Na2C6O6S2Cl4·2H2O (P21/c) was studied in r²SCAN+rVV10, where its nearest neighbours (H–O) equals 0.97 Å, its nearest neighbours (C–C) equals 1.40 Å, its nearest neighbours (O–S) equals 1.45 Å, its nearest neighbours (C–Cl) equals 1.72 Å and its nearest neighbours (Na–O) equals 2.30 Å.
Yb4Al6PoO12 (I-43m) was studied in r²SCAN, where its nearest neighbours (Al–O) equals 1.75 Å, its nearest neighbours (Yb–O) equals 2.29 Å and its nearest neighbours (Yb–Po) equals 3.16 Å.
SrScAu2 (P4/mmm) was studied in r²SCAN, where its nearest neighbours (Sc–Au) equals 2.90 Å and its nearest neighbours (Sr–Au) equals 3.35 Å.
Within r²SCAN+rVV10, LiCdPSe4 (I-4) is found to have a nearest neighbours (P–Se) of 2.21 Å, a nearest neighbours (Li–Se) of 2.52 Å and a nearest neighbours (Cd–Se) of 2.64 Å.